DFT results

[r2SCAN] Al₃Ti₁₀Sb₃ (P6̄2m, #189): density = 5.41 g/cm³, energy above competing phases = 51 meV/atom, cohesive energy = 4.55 eV/atom, states at Fermi level = 0.62 per eV per atom
[r2SCAN] Rh₂NiNb (R3̄m, #166): density = 10.74 g/cm³, energy above competing phases = 11 meV/atom, cohesive energy = 5.96 eV/atom, states at Fermi level = 0.65 per eV per atom
[r2SCAN] InCo₄Fe₃ (P4/mmm, #123): density = 8.75 g/cm³, energy above competing phases = 70 meV/atom, cohesive energy = 4.51 eV/atom, states at Fermi level = 0.16 per eV per atom
[r2SCAN+rVV10] CdNdCsTe₃ (Cmcm, #63): density = 5.56 g/cm³, energy above competing phases = -22 meV/atom [experiment: density 5.596 g/cm³ (orthorhombic, calculated from X-ray cell)]
[r2SCAN] L21 AlZrCo₂: density = 6.98 g/cm³, energy above competing phases = -86 meV/atom, cohesive energy = 5.20 eV/atom, states at Fermi level = 0.24 per eV per atom
[r2SCAN] FeGaAl (I4mm): density = 6.53 g/cm³, energy above competing phases = 68 meV/atom, cohesive energy = 3.82 eV/atom, states at Fermi level = 0.03 per eV per atom
[r2SCAN] cubic K3Sb (Fm-3m): density = 2.63 g/cm³, energy above competing phases = 15 meV/atom, cohesive energy = 1.82 eV/atom [experiment: density 2.59 g/cm³ (cubic, BiF3 type, X-ray density)]
[r2SCAN] CdNi₃Ge₂ (P6/mmm, #191): density = 8.20 g/cm³, energy above competing phases = 11 meV/atom, cohesive energy = 4.01 eV/atom, states at Fermi level = 0.59 per eV per atom
[LAK] SrZn2P2 (P-3m1): density = 4.40 g/cm³, energy above competing phases = -104 meV/atom
[r2SCAN] Co₂Hf₃Si₃ (Cmcm, #63): density = 10.20 g/cm³, energy above competing phases = 11 meV/atom, cohesive energy = 6.13 eV/atom, states at Fermi level = 0.50 per eV per atom
[r2SCAN+rVV10] (C₄H₄N₂)(C₂I₂) (P1̄, #2): density = 2.81 g/cm³, energy above competing phases = 530 meV/atom, cohesive energy = 4.55 eV/atom
[rev-vdW-DF2] C₂Cl₄F₂ (C2/m, #12): density = 2.17 g/cm³, energy above competing phases = 42 meV/atom
[r2SCAN+U] CsFeF3 (C2/c): density = 5.00 g/cm³, energy above competing phases = -18 meV/atom
[r2SCAN] low quartz (SiO₂): density = 2.63 g/cm³, energy above competing phases = -390 meV/atom, cohesive energy = 6.47 eV/atom [experiment: density 2.65 g/cm³ (β-quartz (low-temperature form, trigonal), 293 K), cohesive energy 1851 kJ/mol (quartz, 0 K)]
[r2SCAN] KCaBO3 (C2/c): density = 2.85 g/cm³, energy above competing phases = -12 meV/atom, cohesive energy = 5.71 eV/atom
[r2SCAN+rVV10] Rb2InGe4As7 (Cm): density = 4.73 g/cm³, energy above competing phases = 38 meV/atom, cohesive energy = 3.26 eV/atom
[r2SCAN] La5Sn3 (P63/mcm): density = 6.27 g/cm³, energy above competing phases = -10 meV/atom, cohesive energy = 4.51 eV/atom, states at Fermi level = 0.57 per eV per atom
[r2SCAN] InPd₂Sr (Pnma, #62): density = 7.51 g/cm³, energy above competing phases = 40 meV/atom, cohesive energy = 3.76 eV/atom, states at Fermi level = 0.43 per eV per atom
[r2SCAN] GaVTa (Cmcm, #63): density = 11.01 g/cm³, energy above competing phases = 45 meV/atom, cohesive energy = 5.40 eV/atom, states at Fermi level = 0.66 per eV per atom
[r2SCAN] AlSrSiN₃ (Cc, #9): density = 4.18 g/cm³, energy above competing phases = 5 meV/atom, cohesive energy = 5.54 eV/atom [experiment: AlSrSiN3 (orthorhombic, Cmc21): density 4.145 g/cm³ (calculated from X-ray cell)]
[r2SCAN+U] Mo₂CaO₄ (Fd3̄m, #227): density = 5.15 g/cm³, energy above competing phases = 34 meV/atom
[r2SCAN] Mn₂SrAs₂ (P3̄m1, #164): density = 4.97 g/cm³, cohesive energy = 3.73 eV/atom
[r2SCAN] YIrSi (Pnma): density = 9.56 g/cm³, energy above competing phases = -23 meV/atom, cohesive energy = 6.45 eV/atom, states at Fermi level = 0.33 per eV per atom
[r2SCAN] AgGaTe2 (I-42d): density = 5.85 g/cm³, energy above competing phases = -40 meV/atom, cohesive energy = 2.90 eV/atom [experiment: density 6.05 g/cm³ (chalcopyrite, X-ray), cohesive energy 2.81 eV per atom (mass spectrometry)]
[r2SCAN] TaTi₅C₆ (C2/m, #12): density = 6.61 g/cm³, energy above competing phases = -3 meV/atom, cohesive energy = 7.40 eV/atom, states at Fermi level = 0.18 per eV per atom
[r2SCAN] BiPd₁₅Y₄ (P4/mmm, #123): density = 10.43 g/cm³, energy above competing phases = 0 meV/atom, cohesive energy = 4.76 eV/atom, states at Fermi level = 0.24 per eV per atom
[r2SCAN] Ta2NbOs (Fm-3m): density = 16.08 g/cm³, energy above competing phases = 3 meV/atom, cohesive energy = 7.98 eV/atom, states at Fermi level = 0.45 per eV per atom
[r2SCAN] rocksalt TiO: density = 5.36 g/cm³, cohesive energy = 6.27 eV/atom, states at Fermi level = 0.533 per eV per atom [experiment: density 4.98 g/cm³ (B1, 298 K), cohesive energy 6.42 eV per atom (cubic, atomization enthalpy at 298 K, thermochemical cycle)]
[optB86b-vdW] MgHf (P4/nmm): density = 7.59 g/cm³, energy above competing phases = 5 meV/atom, states at Fermi level = 0.51 per eV per atom
[r2SCAN+rVV10] In3Te (R-3m): density = 6.81 g/cm³, energy above competing phases = 48 meV/atom, cohesive energy = 2.78 eV/atom, states at Fermi level = 0.38 per eV per atom
[r2SCAN+rVV10] Bi₂Au₃Na₃ (R3̄m, #166): density = 8.92 g/cm³, cohesive energy = 2.80 eV/atom, states at Fermi level = 0.04 per eV per atom
[r2SCAN] Y3GaO6 (Cmc21): density = 5.42 g/cm³, energy above competing phases = 1 meV/atom, cohesive energy = 6.67 eV/atom